Task: estimate the r2SCAN+rVV10 result for Fm-3m ScAs(100) on Pnma SrTa2O6(100) (remark: this method failed a lab check: work of separation).
Answer: work of separation per unit area 0.90 J/m2

Q: What does r2SCAN+rVV10 give for thortveitite-type In2Si2O7 (110) covered by cubic TiC (100) (remark: this method failed a lab check: work of separation)?
A: The work of separation per unit area is 1.09 J/m2.

Q: What does r2SCAN+rVV10 give for cubic ScN (100) covered by rhombohedral CuInO2 (01-12)?
A: The work of separation per unit area is 2.00 J/m2, the minimum interfacial distance is 2.12 angstrom and the interface dipole is 0.75 eV.

Q: What does r2SCAN+rVV10 give for cubic ZnS (100) covered by tetragonal ZnSnP2 (100), fit 2?
A: The work of separation per unit interface area is 1.69 J/m2, the minimum distance across the interface is 2.29 angstrom and the interface dipole is -0.09 eV.